Computed values

formula, space group, case, functional, remark, result
SnPd₂Ca, Fm3̄m, -, DFT-r2SCAN, -, volume 19 Å^3/atom
Al₂CTe, I4̄2d, -, HSE06 with spin-orbit coupling, -, "Eg,dir − Eg (HSE06+SOC) 0.00 eV; HSE06 energy gap without minus with spin-orbit interaction 0.13 eV"
AlPt₄Ge₂Si, P2₁, (100) surface plane, DFT-r2SCAN, -, surface energy 1.0 J/m^2
ZnSiP₂ (zinc silicon phosphide), Pca2₁, (100) surface plane, DFT-r2SCAN, may be polar, surface energy 1.2 J/m^2
W₈SnSr₁₅O₄₀, P1, -, DFT-r2SCAN, -, shear modulus 49 GPa; elastic modulus (E) 122 GPa
Be₂HgTe₃, Cc, -, DFT-HSE06, -, calculated lowest direct bandgap 2.29 eV; calculated energy gap including spin-orbit interaction 1.82 eV
WCaN₂, P6̄m2, (101̄2) surface plane, DFT-r2SCAN, -, surface energy 2.1 J/m^2
TcTi₇O₁₆, C2/c, -, DFT-r2SCAN, -, shear modulus 62 GPa; elastic modulus (E) 169 GPa
V₂Al₃Sm₃O₁₂, Ia3̄d, -, DFT-r2SCAN, 4f moments left out; the magnetic order is undecided, magnetization M 0.2 μB per atom
Fe₂MnB, Pnma, (001) surface plane, DFT-r2SCAN, -, surface energy 2.6 J/m^2
MnFeCo2, Fm-3m, (110) surface, DFT-r2SCAN, -, work function φ 4.7 eV
CuThPO, P4/nmm, -, DFT-r2SCAN, -, volume 16 Å^3/atom